Calculated properties

H at an interstitial site in amorphous In-Ga-Zn oxide (In:Ga:Zn = 2:1:3 at. ratio), 162-atom supercell, sample 2
functional: DFT-HSE06
remark: a learned potential made the glass; the activation energy is too high, to judge by measurements
percolation barrier for migration, referenced to the deepest site, charge +1: 1.23 eV

interstitial H in amorphous In-Zn oxide (In:Zn = 2:1), 168-atom sample no. 4
functional: DD-PBE0
remark: a learned potential made the glass; the activation energy is too high, to judge by measurements
percolation barrier for migration, referenced to the deepest site, charge +1: 1.40 eV

an O vacancy in amorphous Ga-Zn oxide (Ga:Zn = 1:2), 156-atom sample no. 1
functional: HSE06 (relaxed in HSE06)
remark: a learned potential made the glass; not checked against measurements
percolation barrier for migration, referenced to the deepest site, charge +2: 1.53 eV

an O vacancy in amorphous In-Ga-Zn oxide (In:Ga:Zn = 1:1:2), 162-atom sample no. 6
functional: DFT-HSE06
remark: a learned potential made the glass; not checked against measurements
percolation barrier for migration, referenced to the deepest site, charge +2: 1.17 eV

oxygen vacancy (V_O) in amorphous indium gallium zinc oxide with In:Ga:Zn = 3:1:1, 168-atom supercell, sample 4
functional: HSE06 (relaxed in HSE06)
remark: a learned potential made the glass; not checked against measurements
percolation barrier for migration, referenced to the deepest site, charge +2: 1.18 eV

an O vacancy in amorphous In-Ga oxide (In:Ga = 1:5), 180-atom sample no. 7
functional: DD-PBE0
remark: a learned potential made the glass; not checked against measurements
percolation barrier for migration, referenced to the deepest site, charge +2: 1.32 eV

O-site vacancy in the amorphous phase of InGaZnO$_{4}$, 168-atom supercell, sample 4
functional: DD-PBE0
remark: a learned potential made the glass; not checked against measurements
percolation barrier for migration, referenced to the deepest site, charge +2: 1.53 eV

oxygen vacancy (V_O) in amorphous indium gallium zinc oxide with In:Ga:Zn = 3:2:1, 174-atom supercell, sample 5
functional: DFT-HSE06
remark: a learned potential made the glass; not checked against measurements
percolation barrier for migration, referenced to the deepest site, charge +2: 1.28 eV

V_O defect in amorphous Ga-Zn oxide, Ga/Zn = 1/1, 162-atom supercell, sample 4
functional: DFT-r2SCAN
remark: a learned potential made the glass; not checked against measurements; corrected for the glass's own relaxation
percolation barrier for migration, referenced to the deepest site, charge +2: 1.81 eV

V_O defect in amorphous Ga-Zn oxide, Ga/Zn = 5/1, 174-atom supercell, sample 2
functional: HISS
remark: a learned potential made the glass; not checked against measurements
percolation barrier for migration, referenced to the deepest site, charge +2: 2.08 eV

V_O defect in amorphous In-Ga oxide, In/Ga = 2/1, 180-atom supercell, sample 3
functional: HSE06 (relaxed in HSE06)
remark: a learned potential made the glass; not checked against measurements
percolation barrier for migration, referenced to the deepest site, charge +2: 1.35 eV

H at an interstitial site in amorphous In-Ga-Zn oxide (In:Ga:Zn = 2:2:1 at. ratio), 168-atom supercell, sample 8
functional: HISS
remark: a learned potential made the glass; the activation energy is too high, to judge by measurements
percolation barrier for migration, referenced to the deepest site, charge +1: 1.34 eV

oxygen vacancy (V_O) in amorphous indium gallium zinc oxide with In:Ga:Zn = 2:3:1, 174-atom supercell, sample 5
functional: DD-PBE0
remark: a learned potential made the glass; not checked against measurements
percolation barrier for migration, referenced to the deepest site, charge +2: 1.56 eV

V_O defect in amorphous In-Zn oxide, In/Zn = 1/2, 156-atom supercell, sample 6
functional: DFT-HSE06
remark: a learned potential made the glass; not checked against measurements; the highest saddle's energy is only estimated
percolation barrier for migration, referenced to the deepest site, charge +2: 1.39 eV

O-site vacancy in the amorphous phase of In$_{2}$O$_{3}$, 180-atom supercell, sample 7
functional: DD-PBE0
remark: a learned potential made the glass; not checked against measurements; corrected for the glass's own relaxation
percolation barrier for migration, referenced to the deepest site, charge +2: 1.57 eV

H at an interstitial site in amorphous In-Ga oxide (In:Ga = 1:2 at. ratio), 180-atom supercell, sample 1
functional: DD-PBE0
remark: a learned potential made the glass; the activation energy is too high, to judge by measurements; the highest saddle's energy is only estimated
percolation barrier for migration, referenced to the deepest site, charge +1: 1.51 eV

oxygen vacancy (V_O) in amorphous indium gallium zinc oxide with In:Ga:Zn = 4:1:1, 174-atom supercell, sample 2
functional: DFT-r2SCAN
remark: a learned potential made the glass; not checked against measurements; the highest saddle's energy is only estimated; corrected for the glass's own relaxation
percolation barrier for migration, referenced to the deepest site, charge +2: 1.50 eV

oxygen vacancy (V_O) in amorphous indium gallium zinc oxide with In:Ga:Zn = 1:3:6, 154-atom supercell, sample 2
functional: DFT-HSE06
remark: a learned potential made the glass; not checked against measurements; corrected for the glass's own relaxation
percolation barrier for migration, referenced to the deepest site, charge +2: 1.94 eV

H at an interstitial site in amorphous In-Ga-Zn oxide (In:Ga:Zn = 1:4:1 at. ratio), 174-atom supercell, sample 7
functional: HISS
remark: a learned potential made the glass; the activation energy is too high, to judge by measurements
percolation barrier for migration, referenced to the deepest site, charge +1: 1.45 eV